Simulation summary

| compound | method | remark | reaction energy (each species adsorbed separately) [eV] |
|---|---|---|---|
| CH3CH* → CH3* + CH* on the N-terminated ε-TaN(10-11) surface | r²SCAN+rVV10//rev-vdW-DF2 | not checked against measurements | -0.76 |